DFT results

When I3 Kr1 Mo1 in P6$_{3}$/mmc, no. 194 (u: 4.5, double counting: following, kelvin: 600) is calculated with PBEsol+DMFT at 600 K with U = 4.5 eV, the magnetic-ion character at the poorer band edge in DMFT, set to 0 if gapless or if a wide band determines the gap is 0.0 %.

When Ti2Fe5 in P6/mmm (double counting: fixed, kelvin: 600) is calculated with PBEsol+DMFT at 600 K with a fixed double counting, the magnetic-ion character at the poorer band edge in DMFT, set to 0 if gapless or if a wide band determines the gap is 0.0 %.